{"compound": "HfZrO4", "space_group": "Pc", "system": "Al on Hf's site next to Si on Hf's site, polar orthorhombic phase, Hf and Zr in alternate (001) planes, charge -1, C1 symmetry", "method": "RPBE at r2SCAN's lattice", "mean distance from Si to 4 O neighbours (for the defect's Si) [Å]": 1.672}
{"compound": "monoclinic ZrO2", "system": "complex formed by silicon replacing zirconium and lanthanum replacing zirconium, charge -1, C1 symmetry", "method": "PBEsol at r2SCAN's lattice", "mean distance from Si to 4 O neighbours (for the defect's Si) [Å]": 1.669}
{"compound": "hexagonal La2O3", "space_group": "P-3m1", "system": "complex formed by an oxygen vacancy and silicon replacing lanthanum, charge +2, at a 6-fold site of O, C1 but nearly Cs symmetry", "method": "DFT (r2SCAN)", "mean distance from Si to 4 O neighbours (for the defect's Si) [Å]": 1.659, "net spin moment [μB]": 1}
{"compound": "beta-Ga2O3", "system": "complex formed by silicon replacing gallium and indium replacing gallium, charge +1, at a 6-fold site of Ga and a 4-fold site of Ga, C1 symmetry", "method": "DFT (r2SCAN)", "mean distance from Si to 4 O neighbours (for the defect's Si) [Å]": 1.648, "net spin moment [μB]": 0}